{"compound": "trigonal PbSi₅", "space_group": "P3m1", "method": "LDA", "remark": "without LO-TO splitting", "top optical phonon [cm-1]": 488}
{"compound": "cubic FeNdO₃", "space_group": "Pm-3m", "system": "at a pressure of 10 GPa", "method": "LAK", "remark": "not the ground state", "calculated band gap [eV]": 0.00, "experiment": "FeNdO3 (orthorhombic, Pnma) at ambient pressure: optical gap = 2.06 eV"}
{"compound": "cubic CdCsBr₃", "space_group": "Pm-3m", "system": "in the CsPbBr₃ lattice", "method": "GLLB-SC", "mean electron mass [m_e]": 0.20}
{"compound": "rhombohedral ScIn₃O₆", "space_group": "R3", "system": "in the In₃GaO₆ lattice", "method": "revPBE", "mean electron mass [m_e]": 0.28}
{"compound": "GaSe", "system": "2D form", "method": "PBEsol", "ionization energy [eV]": 5.85}
{"compound": "NaCl-type LaAs", "system": "uniaxial strain ε = +1% along [111]", "method": "PBE", "remark": "without LO-TO splitting", "top optical phonon [cm-1]": 122}
{"compound": "WS₂", "system": "2D form, uniaxial Δa/a_0 = +4.5%, with a the shortest lattice vector", "method": "PBE", "mean distance to the nearest neighbour [Å]": 2.406, "height between the outermost atoms [Å]": 3.104, "shortest distance from S to its first shell of neighbours [Å]": 2.406, "longest distance from S to its first shell of neighbours [Å]": 2.445, "transverse strain in the plane [%]": -1.050}
{"compound": "trigonal MoSeTe", "space_group": "P-3m1", "system": "biaxial ε_∥ = +3%, (0001) plane", "method": "PET-OMAD-S+D3(BJ) (machine-learned potential)", "energy relative to the unstrained cell [meV/atom]": 21.27, "mean in-plane stress, positive in tension [GPa]": 5.526}
{"compound": "orthorhombic TiSi", "space_group": "Cmmm", "method": "LDA", "density of states within about 0.2 eV of the Fermi level [states/eV per atom]": 0.541}
{"compound": "Ge₂SSe", "system": "2D form", "method": "LAK", "calculated band gap [eV]": 1.43}
{"compound": "hexagonal ZrWS₃Te", "space_group": "P-6m2", "system": "in the WMoS₃Te lattice", "method": "PBE+D3(BJ)", "remark": "doubtful", "density of states within about 0.4 eV of the Fermi level [states/eV per atom]": 0.319}
{"compound": "cubic Sn₃Si₅", "space_group": "P-43m", "system": "uniaxial strain ε = -2.4% along [111]", "method": "B3LYP", "remark": "doubtful: the step to a band edge, which was taken from another method's bands, may not hold here", "calculated band gap [eV]": 1.43}